First-principles data

Formula  Symmetry  Method  Result
Ba12Pt2Bi5  C2/m  r2SCAN+rVV10  minimum Ba–Pt interatomic distance 3.05 angstrom; minimum Ba–Bi interatomic distance 3.49 angstrom
Sr4MgIn2  R-3m  r2SCAN  minimum Sr–In interatomic distance 3.45 angstrom; minimum Sr–Mg interatomic distance 3.55 angstrom